{"formula": "Tl₃TaS₄", "sg": "I4̄3m, No. 217", "xc": "r2SCAN meta-GGA", "E_form [eV/atom]": -0.82}
{"formula": "NbNiGa", "sg": "F-43m", "xc": "r2SCAN+rVV10", "E_form [eV/atom]": -0.43}
{"formula": "BiRhTe", "sg": "P3m1, No. 156", "xc": "r2SCAN+rVV10", "E_form [eV/atom]": -0.24}
{"formula": "Tl₁₇O₇Br₃", "sg": "P6₃/mmc, No. 194", "xc": "r2SCAN+rVV10", "E_form [eV/atom]": -0.72}
{"formula": "CaLaSi₄", "sg": "I4̄m2, No. 119", "xc": "r2SCAN+rVV10", "E_form [eV/atom]": -0.59}
{"formula": "SrAl₂Si₂", "sg": "P3̄m1, No. 164", "xc": "r2SCAN+rVV10", "E_form [eV/atom]": -0.36}
{"formula": "MnRhAl2", "sg": "P4/mmm", "xc": "r2SCAN meta-GGA", "E_form [eV/atom]": -0.71}
{"formula": "LiPdAlSi", "sg": "F4̄3m, No. 216", "xc": "r2SCAN meta-GGA", "E_form [eV/atom]": -0.42}
{"formula": "sodium azanide (NaNH₂)", "sg": "Fddd, No. 70", "experiment": "formation enthalpy = -28.4 kcal/mol (298 K)", "xc": "r2SCAN+D3", "E_form [eV/atom]": -0.45}
{"formula": "Ti₃PtN", "sg": "I4/mcm, No. 140", "xc": "DFT (PBE)", "E_form [eV/atom]": -1.23}
{"formula": "Ba₂MgZnS₄", "sg": "Cm, No. 8", "xc": "r2SCAN+rVV10", "E_form [eV/atom]": -1.87}
{"formula": "ordered Cs₀.₅Li₀.₅Bi", "sg": "R3̄m, No. 166", "xc": "r2SCAN meta-GGA", "E_form [eV/atom]": -0.36}
{"formula": "Sr2CdAs2", "sg": "Cmc21", "xc": "HSE06 hybrid DFT", "E_form [eV/atom]": -1.07}
{"formula": "Li₄BN₂(N₃)", "sg": "C2/m, No. 12", "xc": "HSE06 hybrid DFT", "E_form [eV/atom]": -0.51}
{"formula": "Ta22Cd5C22", "sg": "I4/mmm", "xc": "r2SCAN meta-GGA", "E_form [eV/atom]": -0.58}
{"formula": "Be2ThB2O7", "sg": "Pmn21", "xc": "r2SCAN meta-GGA", "E_form [eV/atom]": -3.09}
{"formula": "LiAlSiS4", "sg": "P222", "xc": "r2SCANh", "E_form [eV/atom]": -1.16}
{"formula": "YNiPt₃Cu", "sg": "P6̄m2, No. 187", "xc": "r2SCAN meta-GGA", "E_form [eV/atom]": -0.65}
{"formula": "Rh₂FeIn", "sg": "Fm3̄m, No. 225", "xc": "r2SCAN meta-GGA", "E_form [eV/atom]": -0.36}
{"formula": "hP16-WB3", "sg": "P63/mmc", "xc": "r2SCAN meta-GGA", "E_form [eV/atom]": -0.30}
{"formula": "CaCuPb₃", "sg": "Pm3̄m, No. 221", "xc": "r2SCAN meta-GGA", "E_form [eV/atom]": -0.01}
{"formula": "Cs2AgAuCl6", "sg": "I4/mmm", "xc": "HSE06 hybrid DFT", "E_form [eV/atom]": -1.18}
{"formula": "Na2FeInO4", "sg": "Pmm2", "xc": "r2SCAN meta-GGA", "E_form [eV/atom]": -1.68}
{"formula": "Y₃H₄Cl₂", "sg": "P3̄m1, No. 164", "xc": "r2SCAN+rVV10", "E_form [eV/atom]": -1.41}